Within r2SCAN, Pt$_3$Ag$_7$ (C2/m) (ε$_{biax}$ = -0.75% in the (001) plane) is found to have a longest Pt–neighbour distance in the first coordination sphere of 2.903 Å and an ε$_⊥$ (normal to the (001) plane) of 0.911 %. C$_4$H$_{16}$Cl$_6$N$_2$Pt (Immm) (-0.8% [100] uniaxial strain) was studied in r2SCAN+D3(BJ), where its longest Pt–neighbour distance in the first coordination sphere equals 2.341 Å and its average strain perpendicular to the loading direction equals 0.231 %. ZrPt$_2$Se$_6$ (C2/m) (ε$_{biax}$ = +2.4% in the (001) plane) was studied in HSE06+D3, where its longest Pt–neighbour distance in the first coordination sphere equals 2.564 Å. Within r2SCAN, B19 TiPt (Pmma) (-2% biaxial strain in the (100) plane) is found to have a longest Pt–neighbour distance in the first coordination sphere of 2.957 Å and an ε$_⊥$ (normal to the (100) plane) of 1.718 %. Sr$_2$Pt$_6$Si (C2/m) (+1.5% [100] uniaxial strain) was studied in r2SCAN, where its longest Pt–neighbour distance in the first coordination sphere equals 3.182 Å and its average strain perpendicular to the loading direction equals -0.463 %. VPtGa (Cmcm) (-4.5% [010] uniaxial strain) was studied in PBEsol, where its longest Pt–neighbour distance in the first coordination sphere equals 2.838 Å and its average strain perpendicular to the loading direction equals 1.596 %. Within r2SCAN, PtNi$_3$Ge$_4$ (Pm) (+3% [010] uniaxial strain) is found to have a longest Pt–neighbour distance in the first coordination sphere of 2.920 Å and an average strain perpendicular to the loading direction of -1.068 %. Within r2SCAN, Zr3Pt2Si4 (C2/m) (+0.75% biaxial strain in the (010) plane) is found to have a longest Pt–neighbour distance in the first coordination sphere of 2.612 Å and an ε$_⊥$ (normal to the (010) plane) of -0.752 %. Within r2SCAN, V$_3$RhPt$_4$ (Amm2) (external pressure of 16 GPa) is found to have a longest Pt–neighbour distance in the first coordination sphere of 2.749 Å and a relative change in volume ΔV/V$_0$ of -5.152 %. Mn$_3$Co$_2$PtNi$_2$ (Fmm2) was studied in PBEsol (remark: doubtful), where its longest Pt–neighbour distance in the first coordination sphere equals 2.565 Å. Within r2SCAN, PtIrGeSi (Pm) (ε$_{biax}$ = -0.75% in the (010) plane) is found to have a longest Pt–neighbour distance in the first coordination sphere of 3.029 Å and an ε$_⊥$ (normal to the (010) plane) of 0.722 %. Within r2SCAN, PtSi$_4$ (Ccce) (external pressure of 2.5 GPa) is found to have a longest Pt–neighbour distance in the first coordination sphere of 2.504 Å and a relative change in volume ΔV/V$_0$ of -1.661 %.